Computed values

NaLiZnTe2 (P3m1, No. 156) by DFT-HSE06 => calculated electronic band gap 1.77 eV